Calculated properties

bare (0001) face of beta-Si$_{3}$N$_{4}$, surface Si atom (bonded to 3 N, and to O of the adsorbate; 0.3 Å below the adsorbate-free surface's top heavy atom) beside reacted HCOOH (split into OH (on Si) and CHO (on N and Si)), adsorbate coverage of 0.67 per nm²
functional: HSE06 ΔSCF on r2SCAN+rVV10 geometries
remark: its lab check passed, but had no case like this; the surface is metastable, as it has a lower form; other products may be lower
BE(Si 2p3/2) relative to E$_{vac}$ of the surface prior to adsorption (single-line experimental calibration): 107.11 eV
Si 2p3/2 core-level shift with respect to the substrate line: 0.30 eV